## Hf3Ni8Ga (R3m)
r²SCAN results
elastic tensor component C$_{11}$: 313 GPa
elastic tensor component C$_{12}$: 139 GPa
elastic tensor component C$_{13}$: 120 GPa
elastic tensor component C$_{33}$: 334 GPa
elastic tensor component C$_{44}$: 63.7 GPa
elastic tensor component C$_{14}$: -5.8 GPa

## K$_{2}$Y$_{2}$NpS$_{6}$ (C2/m, monoclinic)
r2SCAN+rVV10 shifted to the HSE06 gap results
refractive index in the long-wavelength limit: 2.09
high-frequency dielectric constant ε$_{∞}$: 4.36
n(589 nm): 2.17
long-wavelength refractive-index anisotropy: 0.153
Δn at 589 nm: 0.185
Abbe number (ν$_{d}$): 18

## SrAuCrTe$_{3}$ (P2$_{1}$/m, monoclinic)
r2SCAN+rVV10 results
mean Bader basin volume V$_{Bader}$ of Sr: 19.7 Å^3
mean Bader basin volume V$_{Bader}$ of Au: 22.4 Å^3
mean Bader basin volume V$_{Bader}$ of Cr: 12.7 Å^3
mean Bader basin volume V$_{Bader}$ of Te: 36.2 Å^3

## Fe$_{4}$Ni$_{3}$Pt$_{4}$ (Immm, orthorhombic)
r²SCAN results
volume per atom: 13.0 Å³ per atom